Computed values

Na₂KAsBr₆ [R3] by r2SCAN+rVV10 shifted to the HSE06 gap => refractive index extrapolated to infinite wavelength 1.99, electronic contribution to the dielectric constant 3.97, RI at 589 nm 2.10, optical anisotropy Δn in the long-wavelength limit 0.005, birefringence at a wavelength of 589 nm 0.004, V$_d$ 13
Nb3Al3N [Fd-3m] by r2SCAN => bulk modulus B 196 GPa
LiUO$_2$(PO$_4$)·4H$_2$O [P4/n, tetragonal] by r2SCAN shifted to the HSE06 gap+SOC => refractive index extrapolated to infinite wavelength 1.59, electronic contribution to the dielectric constant 2.54, RI at 589 nm 1.61, optical anisotropy Δn in the long-wavelength limit 0.088, birefringence at a wavelength of 589 nm 0.086, V$_d$ 50
Au$_2$Ca$_3$Sn$_4$ [C2/m, monoclinic] by r2SCAN => ε$_2$^inter(3 eV) 13, ε$_2$^inter(5 eV) 5.3
F$_8$Li$_4$Zr [Pnma, orthorhombic] by r2SCAN => second-order elastic constant C$_{11}$ 126 GPa, second-order elastic constant C$_{12}$ 50.8 GPa, second-order elastic constant C$_{13}$ 34.1 GPa, second-order elastic constant C$_{22}$ 146 GPa, second-order elastic constant C$_{23}$ 39.7 GPa, second-order elastic constant C$_{33}$ 107 GPa
H$_4$Na$_2$Pt [I4/mmm, tetragonal] by r2SCAN => abs(C$_Q$) for H 0.082 MHz, highest nuclear quadrupole resonance frequency of hydrogen 0.061 MHz
C16H16I2O14Zn2 [C2] by r2SCAN+rVV10 => second-order elastic constant C$_{44}$ 8.3 GPa, second-order elastic constant C$_{55}$ 19.5 GPa, second-order elastic constant C$_{66}$ 10.9 GPa, second-order elastic constant C$_{15}$ 11.6 GPa, second-order elastic constant C$_{25}$ -0.1 GPa, second-order elastic constant C$_{35}$ 17.6 GPa
C$_4$H$_8$CuF$_2$N$_2$O$_2$ [P2$_1$/c, monoclinic] by r2SCAN+rVV10 => electric field gradient (EFG) V$_{zz}$ at fluorine nuclei 7.49 ×10²¹ V/m², asymmetry parameter η of the F EFG tensor 0.63